First-principles data

HfPt2Cu (space group I4/mmm, tetragonal) by PET-OMAD-S (machine-learned potential) -> GH 81.26 GPa, aggregate Young's modulus Y (VRH) 215.8 GPa, second-order elastic constant C11 262.2 GPa, second-order elastic constant C12 182.2 GPa, second-order elastic constant C13 169.5 GPa, second-order elastic constant C33 320.1 GPa